First-principles data

LDA predicts that a periodic (100) heterostructure of rutile-structured TiO2 and GeO2 (2:1 cation layers per repeat, no external stress) (remark: not checked against measurements) has an energy with respect to 0.667 rutile TiO2 + 0.333 rutile GeO2 of 0.2 meV per formula unit.